Nb6WIr (Amm2); LDA; density of states within about 0.4 eV of the Fermi level: 0.714 states/eV per atom
Co5W (Pm); PBEsol (remark: doubtful: it relaxed to a cell whose proportions differ from the given one's by over 8%); density of states within about 0.4 eV of the Fermi level: 1.158 states/eV per atom; spin polarisation near the Fermi level: -18.32 %; largest spin moment on one atom: 1.467 μB
Zn4Ni3Pt (Pmmm), point defect H_i⁰, calculated in a cell of 32 atoms; HISS; density of states within about 0.4 eV of the Fermi level: 0.205 states/eV per atom
In3Cu8Mg (Cm), point defect Ge_In (next to 12 Cu, 1 In and 3 Mg), 1 of 9 replaced; PBEsol; density of states within about 0.4 eV of the Fermi level: 0.329 states/eV per atom
SnNi2Y5 (Fmmm), point defect V_Y⁰ (14-fold site), calculated in a cell of 32 atoms; HSE06; density of states within about 0.4 eV of the Fermi level: 0.782 states/eV per atom
AgPdSrSi2 (I-4m2); MGGAC; density of states within about 0.4 eV of the Fermi level: 0.398 states/eV per atom
Nb2Ba3S7 (I4/mmm), point defect V_S⁰ (site 1 of 3), calculated in a cell of 24 atoms; r2SCAN (remark: doubtful: the average over energy may be far from the value at the Fermi level itself, and can even change the other way); density of states within about 0.4 eV of the Fermi level: 0.466 states/eV per atom
La2MnPd3Sb4 (C222), As substituting for Sb (site 2 of 3), 1 in 12; PBEsol (remark: not the ground state); density of states within about 0.4 eV of the Fermi level: 0.546 states/eV per atom; spin polarisation near the Fermi level: -28.25 %; net spin moment of the cell: 11.32 μB; largest spin moment on one atom: 3.559 μB
Sc3N2 (P-3m1), neutral H interstitial, 35-atom cell; PBEsol; density of states within about 0.4 eV of the Fermi level: 0.384 states/eV per atom
L12 Pt3Ti, point defect In_Pt, In doping level: 4.17%; r2SCAN; density of states within about 0.4 eV of the Fermi level: 0.890 states/eV per atom
Hf2Zr2N3 (Cm), S substituting for N (site 3 of 6), 1 in 18; PBEsol (remark: doubtful: the cells may differ in a second way, such as a distortion that only some of them made, so their differences needn't come from the stated change); density of states within about 0.4 eV of the Fermi level: 0.428 states/eV per atom
Zn4Mg8Sr (C2/m), point defect Mg_Zn⁰, calculated in a cell of 26 atoms; HSE06 (remark: doubtful); density of states within about 0.4 eV of the Fermi level: 0.328 states/eV per atom
ZrHfSe2Te2 (P3m1), point defect Te_Se⁰ (site 2 of 4), calculated in a cell of 48 atoms; r2SCAN+D3(BJ); density of states within about 0.4 eV of the Fermi level: 0.187 states/eV per atom
SnIn2Ni6Sb (P-6m2), point defect Sb_In⁰, calculated in a cell of 30 atoms; LDA; density of states within about 0.4 eV of the Fermi level: 0.613 states/eV per atom
Nb2ZrK3O9 (P-3m1), point defect Sb_Nb, 1 of 6 replaced; PBEsol; density of states within about 0.4 eV of the Fermi level: 0.390 states/eV per atom
B20 nickel monosilicide (P213); HSE06; density of states within about 0.4 eV of the Fermi level: 0.243 states/eV per atom
MoSi2-type Ti2Pd (I4/mmm), In substituting for Ti, 1 in 18; LDA; density of states within about 0.4 eV of the Fermi level: 0.881 states/eV per atom
Ta5C2N3 (P-6m2), point defect V_Ta⁰ (next to 3 C and 3 N), calculated in a cell of 40 atoms; HLE17; density of states within about 0.4 eV of the Fermi level: 0.416 states/eV per atom
Pd7Te (Fm-3m), point defect Pt_Pd (next to 10 Pd and 2 Te), Pt doping level: 3.57%; HSE06; density of states within about 0.4 eV of the Fermi level: 0.891 states/eV per atom
Fe3O4 (Amm2), Pb substituting for Fe (site 2 of 2), 1 in 18; BEEF-vdW; density of states within about 0.4 eV of the Fermi level: 0.459 states/eV per atom; spin polarisation near the Fermi level: -11.48 %; net spin moment of the cell: 5.185 μB; largest spin moment on one atom: 3.692 μB
InWBa2O6 (Fm-3m); BLYP; density of states within about 0.4 eV of the Fermi level: 0.592 states/eV per atom
MoWNb2Se8 (P1), point defect V_Se⁰ (site 7 of 8), calculated in a cell of 24 atoms; rVV10; density of states within about 0.4 eV of the Fermi level: 0.449 states/eV per atom
Ta2CN (Cmc21), neutral C-on-N antisite, 32-atom cell; PBEsol; density of states within about 0.4 eV of the Fermi level: 0.536 states/eV per atom
Y2PtSi3 (P6/mmm), Cu substituting for Pt, 1 in 4; HSE06; density of states within about 0.4 eV of the Fermi level: 0.279 states/eV per atom
α-tungsten monoboride; PBEsol; density of states within about 0.4 eV of the Fermi level: 0.309 states/eV per atom
Mo3TiZr2N6 (P312), point defect Ti_Mo⁰ (site 1 of 3), calculated in a cell of 36 atoms; optB88-vdW; density of states within about 0.4 eV of the Fermi level: 0.352 states/eV per atom
SnAlPt5 (P4/mmm); vdW-DF-cx; density of states within about 0.4 eV of the Fermi level: 0.516 states/eV per atom
LaIrPdSb2 (Cmme); mBEEF (remark: doubtful: the k-mesh, or the interpolation on it, may be too coarse); density of states within about 0.4 eV of the Fermi level: 0.424 states/eV per atom
L10 IrV (P4/mmm), point defect Sb_Ir, 1 of 16 replaced; r2SCAN; density of states within about 0.4 eV of the Fermi level: 0.887 states/eV per atom
Pd2Co5Fe3 (P3m1), point defect Al_Fe (site 3 of 3), Al doping level: 11.1%; PBEsol; density of states within about 0.4 eV of the Fermi level: 1.234 states/eV per atom; spin polarisation near the Fermi level: -44.16 %; net spin moment of the cell: 45.37 μB; largest spin moment on one atom: 2.640 μB
A15 Nb3Sn (Pm-3n), Mg substituting for Sn, 1 in 8; vdW-DF-cx; density of states within about 0.4 eV of the Fermi level: 1.170 states/eV per atom
Sc5Sb4Bi (Immm); optB88-vdW; density of states within about 0.4 eV of the Fermi level: 0.211 states/eV per atom